Crystal & Symmetry & Method & E$_{surf}$ [J/m²] \\
\hline
stannite Cu$_2$CdSiTe$_4$(001) surface & No. 121 & r²SCAN & 0.31 \\